{"compound": "single Rh atom on freestanding monolayer 1H-TaS2 with a V_Ta defect", "method": "r2SCAN+rVV10 on rev-vdW-DF2 geometries", "remark": "this method missed its lab check; noisy, as this method makes the sheet falsely magnetic", "binding energy at the most stable site, relative to the free atom (positive = bound) [eV]": 10.00, "relative energy of the permeation transition state (reference: isolated atom) [eV]": -5.81, "energy at the global minimum site vs. adatom on the pristine sheet [eV]": -6.03, "transition-state energy of through-layer migration, adatom on the pristine layer as reference [eV]": -1.84}
{"compound": "lone Rh atom on a free-standing graphene sheet with a 555777-type double vacancy", "method": "HSE06+rVV10 on r2SCAN+rVV10 geometries", "remark": "the same calculation in r2SCAN+rVV10 missed its lab check", "binding energy at the most stable site, relative to the free atom (positive = bound) [eV]": 2.70, "relative energy of the permeation transition state (reference: isolated atom) [eV]": 1.00, "energy at the global minimum site vs. adatom on the pristine sheet [eV]": -1.43, "transition-state energy of through-layer migration, adatom on the pristine layer as reference [eV]": 2.27}